Calculated properties

crystal & system & theory & remark & largest slab-atom displacement at the moment the ejected H$_2$O comes clear [Å] \\
\hline
hydroxylated monoclinic HfO$_2$(-111) (2.3 terminal and 2.3 bridging OH per nm²) with 6.1 HF per nm² added & recoil ejection of H2O from the surface, kick along the outward normal to the group H2O as a whole, which has no covalent bonds to the surface and whose O is outermost, 1.31 nm² cell at 0 K, one trajectory after a recoil of 0.8847 eV & r²SCAN molecular dynamics & may be off, as the trajectory didn't conserve energy well & 0.47 \\